Calculated properties

crystal, case, method, remark, binding energy to the surface (negative if bound) [eV]
W(CO)₆ adsorbed on the bare a-InGaZnO₄ surface (a = amorphous), "non-dissociative adsorption, θ = 0.86 nm⁻²", r²SCAN+rVV10, "not checked against measurements; one small patch, and a learned potential made the glass; a bond of the surface opens", -1.41